DFT results

Compound & Case & Functional & Remark & Result \\
\hline
otherwise Cl-saturated Ge(001)(2×1) & reaction H2O(g) → OH* + H* (dissociative adsorption) at the two atoms of one dimer (bare Ge and bare Ge), in-plane supercell area 2.56 nm² & RPBE//r²SCAN+rVV10 & not checked against measurements & binding energy before reaction (negative if bound) -0.68 eV; energy of reaction, from isolated reactants to product -0.69 eV \\
α-cristobalite SiO2(101) surface with 4.9 single silanol groups/nm² & reaction O-GaMe2* + MeNH2 → O-GaMe(NHMe)* + CH4 (co-reactant's ligand exchange; following O-H* + GaMe3 → O-GaMe2* + CH4; the grafted Ga is bonded to one O and one OH of the surface), A_cell = 1.63 nm² & HSE06-D3(BJ)//r²SCAN+rVV10 & not checked against measurements; includes a rearrangement of the surface & initial-state adsorption energy ΔE_ads (negative if energetically favourable) -1.22 eV \\